With DFT-r2SCAN, we obtain for rhombohedral PmRhH6 (promethium rhodium hydride) [#166] an in-plane electron effective mass m*ab of 0.50 m0 and an electron effective mass along [001] of 0.54 m0.

Calculations on monoclinic RaIrCl6 (radium iridium chloride) [#15] with r²SCAN+rVV10 yield an electron effective mass at 6° from the normal to the bc plane of 14 m0 and a b-axis electron effective mass of 20 m0.

Calculations on monoclinic CsRbPuO3 (cesium rubidium plutonium oxide) [#15] with DFT-r2SCAN yield an electron effective mass in a direction tilted 10 degrees from the c axis of 4.6 m0 and an electron effective mass at 10° from the normal to the bc plane of 13 m0.

With DFT-r2SCAN, we obtain for monoclinic FeAsSe [#4] a me* (13° from [100]) of 3.4 m0, an electron effective mass in a direction tilted 13 degrees from the perpendicular to the ab plane of 4.0 m0 and a b-axis electron effective mass of 4.5 m0.

Calculations on trigonal Ra3MnTa2O9 (radium manganese tantalum oxide) [#164] with r²SCAN+U yield an in-plane electron effective mass m*ab of 1.0 m0 and an electron effective mass along [001] of 2.2 m0.

Calculations on orthorhombic Ba2Ag8S7 (barium silver sulfide) [#31] with DFT-r2SCAN yield an effective electron mass in the a direction of 0.43 m0, an electron effective mass along [001] of 0.53 m0 and a b-axis electron effective mass of 0.53 m0.

Calculations on orthorhombic YCrSe3 (yttrium chromium selenide) [#62] with DFT-r2SCAN yield a b-axis electron effective mass of 0.75 m0, an effective electron mass in the a direction of 0.90 m0 and an electron effective mass along [001] of 3.1 m0.

Calculations on AgPdF6 [Cc] with DFT-r2SCAN yield an electron effective mass along an axis tilted 13 degrees from [101] of 5.7 m0, a b-axis electron effective mass of 17 m0 and an electron effective mass along an axis tilted 23 degrees from [10−1] of 34 m0.

With DFT-r2SCAN, we obtain for monoclinic Li6AtBr5 [#12] an electron effective mass in a direction tilted 3 degrees from the perpendicular to the ab plane of 0.34 m0 and an effective mass of electrons in the plane perpendicular to that direction of 0.35 m0.

With DFT-r2SCAN, we obtain for orthorhombic Gd2USe5 (gadolinium uranium selenide) [#62] a b-axis electron effective mass of 1.3 m0, an effective electron mass in the a direction of 4.2 m0 and an electron effective mass along [001] of 5.3 m0.

With r²SCAN+U+rVV10, we obtain for trigonal Mn2K3GeCl9 [#164] an in-plane electron effective mass m*ab of 0.54 m0 and an electron effective mass along [001] of 1.0 m0.

With r²SCAN+rVV10, we obtain for monoclinic Ca3In2Cl8 (calcium indium chloride) [#12] a b-axis electron effective mass of 2.0 m0, an electron effective mass in a direction tilted 5 degrees from the c axis of 2.0 m0 and an electron effective mass at 5° from the normal to the bc plane of 4.2 m0.

Calculations on trigonal Rb3TlPu2O9 (rubidium thallium plutonium oxide) [#164] with DFT-r2SCAN yield an in-plane electron effective mass m*ab of 2.7 m0.

Calculations on trigonal KInZrCl6 (potassium indium zirconium chloride) [#163] with r²SCAN+rVV10 yield an in-plane electron effective mass m*ab of 2.2 m0 and an electron effective mass along [001] of 1.4 m0.

Calculations on rhombohedral Tl4Y3NpS8 (thallium yttrium neptunium sulfide) [#166] with r²SCAN+rVV10 yield an in-plane electron effective mass m*ab of 1.2 m0 and an electron effective mass along [001] of 0.68 m0.

Calculations on monoclinic K3LaNd2Te6 (potassium lanthanum neodymium telluride) [#12] with r²SCAN+rVV10 yield a b-axis electron effective mass of 0.45 m0, an effective electron mass in the a direction of 0.46 m0 and an electron effective mass perpendicular to the ab plane of 0.69 m0.

Calculations on tetragonal Pa2MoO6 (protactinium molybdenum oxide) [#139] with DFT-r2SCAN yield an in-plane electron effective mass m*ab of 1.9 m0 and an electron effective mass along [001] of 0.92 m0.

With r²SCAN+U, we obtain for MnO(SeO4) [C2/c] a b-axis electron effective mass of 1.3 m0, an electron effective mass perpendicular to the bc plane of 1.3 m0 and an electron effective mass along [001] of 6.9 m0.

With r²SCAN+rVV10, we obtain for orthorhombic Ca4AsNTe [#63] an effective electron mass in the a direction of 0.26 m0, an electron effective mass along [001] of 0.27 m0 and a b-axis electron effective mass of 1.0 m0.

Calculations on orthorhombic Pd3Rb6Br4Cl8 [#38] with r²SCAN+rVV10 yield an electron effective mass along [001] of 0.66 m0, a b-axis electron effective mass of 0.82 m0 and an effective electron mass in the a direction of 10 m0.

Calculations on orthorhombic LaKSiO4 [#62] with DFT-r2SCAN yield a b-axis electron effective mass of 6.9 m0, an electron effective mass along [001] of 7.8 m0 and an effective electron mass in the a direction of 28 m0.

Calculations on tetragonal Na2C2 (sodium carbide) [#142] with DFT-r2SCAN yield an in-plane electron effective mass m*ab of 0.65 m0 and an electron effective mass along [001] of 1.1 m0.

With DFT-r2SCAN, we obtain for orthorhombic RbUTaO6 (rubidium uranium tantalum oxide) [#74] a b-axis electron effective mass of 9.2 m0.

Calculations on triclinic Sr4TiN4 (strontium titanium nitride) [#2] with DFT-r2SCAN yield an electron effective mass along an axis tilted 22 degrees from [10−1] of 0.40 m0, a conduction-band effective mass 25° off the ac-plane normal of 0.56 m0 and an electron effective mass along an axis tilted 9 degrees from [111] of 0.75 m0.